Calculated properties

r²SCAN on r²SCAN+rVV10 geometries gives a surface O atom (bonded to 2 Si; 2.9 Å below the adsorbate-free surface's top heavy atom) beside reacted acetylacetone (enol) (turned into C6H11O2 (with CH3 from the slab, on Si)) on amorphous SiO2 with 4.1 Si-CH3 per nm² (coverage 0.69 per nm²) (remark: one small patch, and a learned potential made the glass; other products may be lower) a Bader atomic charge q(O) in the electronic ground state of -1.63 e and a Q_Bader of O (final state, incl. core-hole charge) of -0.90 e. r²SCAN on r²SCAN+rVV10 geometries gives a surface O atom (bonded to 2 Al, and to Mo of the adsorbate; 0.1 Å below the adsorbate-free surface's top heavy atom) beside the adsorbed product of the step MoCl5 → MoCl4* + Cl* on bare α-Al2O3(0001) (coverage 0.73 per nm²) (remark: the product may have lower forms) a Bader atomic charge q(O) in the electronic ground state of -1.23 e and a Q_Bader of O (final state, incl. core-hole charge) of -0.81 e. r²SCAN on r²SCAN+rVV10 geometries predicts that a surface O atom (bonded to H and 2 Hf, and to Mo of the adsorbate; donating an H bond to O; 1.3 Å below the adsorbate-free surface's top heavy atom) beside the adsorbed product of the step N-H* + MoO2Cl2 → N-MoO2Cl* + HCl on amine-functionalized monoclinic HfO₂(001) bearing 3.8 bridging NH₂ and 3.8 bridging OH groups per square nanometer (0.95 nm⁻² coverage) (remark: the surface is metastable, as it has a lower form; the product may have lower forms) has a Bader atomic charge q(O) in the electronic ground state of -1.31 e and a Q_Bader of O (final state, incl. core-hole charge) of -1.07 e. r²SCAN on r²SCAN+rVV10 geometries predicts that an O atom (in ClMoO2; bonded to Mo) of reacted MoO2Cl2 (split into ClMoO2 (on O and Y) and Cl (on Y)) on bare bixbyite Y2O3(111) (coverage 0.52 per nm²) (remark: other products may be lower) has a Bader atomic charge q(O) in the electronic ground state of -0.77 e, a Q_Bader of O (final state, incl. core-hole charge) of -0.50 e and a Bader electron gain ΔN of the adsorbate in response to core ionization (overestimates the transferred charge) of 0.44. r²SCAN gives Al on Zr's site in monoclinic ZrO2 in P21/c (charge -1, atom: O with 3 Zr at 2.06 to 2.12 Å, 2.8 Å from the defect) a ground-state q_Bader(O) of -1.30 e and a change in O Bader charge relative to the perfect crystal of 0.06 e. r²SCAN gives Al on Ga's site next to Zn on Ga's site in InGaZnO4 in P2/m (Ga and Zn ordered in rows, charge -1) a Bader charge on a single O atom at 1.2 Å from the defect centre of -1.38 e, a Bader charge on a single O atom at 1.4 Å from the defect centre of -1.45 e, a Bader charge on a single Zn atom at 1.5 Å from the defect centre of 1.32 e, a 2-atom average QTAIM charge for the lower-valued of 2 kinds of O site 2.7 Å from the defect centre of -1.43 e, a mean Bader charge on the 2 O atoms in the higher-valued of 2 groups at 2.7 Å from the defect centre of -1.30 e and a mean Bader charge on 4 Zn atoms at 2.8 Å from the defect centre of 1.33 e.